We ran MACE-MPA-0 (machine-learned potential) on Hf3TiN4 (Pmmm) and found that its formation energy is -1.8 eV/atom. We ran r2SCAN on Bi2In2S5O (P1) (-0.75% biaxial strain in the (010) plane) and found that its volume is 23 Å³/atom. When Pt2InF8 (No. 12) (under biaxial strain of +1% in the (010) plane) is calculated with PBEsol, the density of states within about 0.4 eV of the Fermi level is 0.259 states/eV per atom. We ran PBEsol on YGaTe2 (No. 38) and found that its volume is 26 Å³/atom. When AuIrSe2 (R-3m) is calculated with PBEsol, the mean electron effective mass is 0.28 m_e. We ran PBEsol on Al2Se5 (No. 87) (-2% [100] uniaxial strain) (remark: without LO-TO splitting) and found that its highest zone-center phonon frequency is 398 cm-1. When Mg4MnSe2Te3 (No. 44) is calculated with PET-OMat-S (machine-learned potential) (remark: not the ground state), the formation energy is -0.9 eV/atom. We ran GLLB-SC on scheelite-type HfSiO4 (under biaxial strain of -1.2% in the (110) plane) and found that its computed band gap is 8.0 eV. Measurements on unstrained HfSiO4 (amorphous) find a band gap of 6.0 eV. When Nb2TiSnS8 (No. 2) (+3% strain along [001], no Poisson relaxation) is calculated with HSE06+D3(BJ), the density of states within about 0.4 eV of the Fermi level is 0.326 states/eV per atom, the energy relative to the unstrained cell is 6.540 meV/atom and the uniaxial stress, positive in tension is 3.614 GPa. When Pb6S5Se (No. 164) is calculated with LDA, the formation energy is -0.6 eV/atom. When Cd2Si2AsN3 (No. 5) is calculated with PET-OMat-S (machine-learned potential) (remark: doubtful: it relaxed to a cell whose proportions differ from the given one's by over 8%), the shear modulus (Hill average) is 43.44 GPa, the Young's modulus (Hill average) is 108.1 GPa, the highest zone-centre vibration of the computed cell is 983.2 cm⁻¹, the energy of mixing from CdSiAs2 and CdSiN2 in the I-42d structure is 111.2 meV/atom, the Poisson's ratio (Hill average) is 0.244 and the longitudinal speed of sound in a polycrystal is 4.923 km/s. When Cd6S3Se2Te (No. 156) is calculated with LDA (remark: doubtful: it includes the strain energy of another functional's geometry), the formation energy is -0.5 eV/atom.